{"compound": "ilmenite-type MgSnO3", "space_group": "R-3", "method": "rigid-ion Morse (force field)", "bulk modulus [GPa]": 150}
{"compound": "Zr4CN3", "space_group": "Pm-3m", "system": "7.5 GPa", "method": "DFT-PBEsol", "bulk modulus [GPa]": 294}
{"compound": "NbIr3", "space_group": "Pm-3m", "method": "vdW-DF-cx", "bulk modulus [GPa]": 351}
{"compound": "Ni2Mn", "space_group": "P-3m1", "method": "MEAM (force field)", "bulk modulus [GPa]": 165}
{"compound": "1T-HfSe2", "space_group": "P-3m1", "method": "rev-vdW-DF2", "bulk modulus [GPa]": 35}
{"compound": "VAuO2", "space_group": "R-3m", "method": "MACE-MPA-0 (machine-learned potential)", "bulk modulus [GPa]": 46}
{"compound": "In5N4As", "space_group": "R3m", "method": "PET-MAD-S 1.6 (machine-learned potential)", "bulk modulus [GPa]": 110}
{"compound": "Al", "space_group": "Fm-3m", "method": "DFT (LDA)", "bulk modulus [GPa]": 84, "experiment": "bulk modulus = 75.5 GPa (293 K, 99.99% purity)"}
{"compound": "GaInNSb", "space_group": "R3m", "method": "PET-OMat-S (machine-learned potential)", "bulk modulus [GPa]": 59}
{"compound": "Fe", "space_group": "Im-3m", "system": "starting from orthorhombic Fmmm", "method": "DFT (LDA)", "remark": "doubtful", "bulk modulus [GPa]": 248, "experiment": "bulk modulus = 165 GPa"}
{"compound": "RbAuC2N2", "space_group": "R-3", "method": "SevenNet-0 (machine-learned potential)", "bulk modulus [GPa]": 8}
{"compound": "SnZnO3", "space_group": "C2/m", "method": "MACE-MPA-0 (machine-learned potential)", "bulk modulus [GPa]": 112}
{"compound": "Al3Li2La", "space_group": "P6/mmm", "method": "MACE-MPA-0 (machine-learned potential)", "bulk modulus [GPa]": 54}
{"compound": "SnNiPF", "space_group": "P4/mmm", "method": "DFT-PBE", "bulk modulus [GPa]": 63}
{"compound": "MoW2Se9", "space_group": "Cmmm", "method": "PET-OMAD-S (machine-learned potential)", "bulk modulus [GPa]": 61}
{"compound": "Ga2AlP2As", "space_group": "P3m1", "method": "DFT-PBEsol", "bulk modulus [GPa]": 80}
{"compound": "PbTiBa2O6", "space_group": "P4/mmm", "method": "SevenNet-0 (machine-learned potential)", "bulk modulus [GPa]": 118}
{"compound": "Ga2InYO6", "space_group": "R3", "method": "MACE-MPA-0 (machine-learned potential)", "bulk modulus [GPa]": 138}
{"compound": "ordered Ga0.5Al0.5Sb", "space_group": "R3m", "method": "DFT-PBE", "bulk modulus [GPa]": 47}
{"compound": "TaZrC2", "space_group": "R-3m", "method": "PET-OMat-S (machine-learned potential)", "bulk modulus [GPa]": 263}
{"compound": "NiPtHf2Si2", "space_group": "P2_1/m", "method": "SevenNet-l3i5 (machine-learned potential)", "bulk modulus [GPa]": 179}
{"compound": "TaZr", "space_group": "P-3m1", "method": "EAM (force field)", "remark": "doubtful: it relaxed to a cell whose proportions differ from the given one's by over 8%", "bulk modulus [GPa]": 111}
{"compound": "ordered NiGe0.25Si0.75", "space_group": "Pm", "method": "GFN1-xTB (tight binding)", "remark": "doubtful: it relaxed to a cell whose proportions differ from the given one's by over 8%", "bulk modulus [GPa]": 90}
{"compound": "VTi", "space_group": "Pm-3m", "method": "MEAM (force field)", "bulk modulus [GPa]": 138}
{"compound": "Cd2MgSeTe2", "space_group": "P3m1", "method": "PET-OMat-S (machine-learned potential)", "bulk modulus [GPa]": 37}
{"compound": "ordered Hf0.25Zr0.25Ti0.5Si", "space_group": "Pm", "method": "PET-OMAD-S (machine-learned potential)", "bulk modulus [GPa]": 143}
{"compound": "Mg4HfN4", "space_group": "P-43m", "method": "PET-OMAD-S (machine-learned potential)", "bulk modulus [GPa]": 133}
{"compound": "Pb2InVO6", "space_group": "P4/mmm", "method": "PET-MAD-S 1.6 (machine-learned potential)", "bulk modulus [GPa]": 158}
{"compound": "ordered In0.75Ga0.125Al0.125N", "space_group": "Pm", "method": "SevenNet-l3i5+D3(BJ) (machine-learned potential)", "bulk modulus [GPa]": 141}
{"compound": "ordered Mg0.25Cd0.75S0.5Te0.5", "space_group": "P3m1", "method": "DFT-PBE", "bulk modulus [GPa]": 42}
{"compound": "MoV4CAs4", "space_group": "P3m1", "method": "PET-OMat-S (machine-learned potential)", "bulk modulus [GPa]": 167}
{"compound": "L12 AgAu3", "method": "DFT-PBEsol", "bulk modulus [GPa]": 160}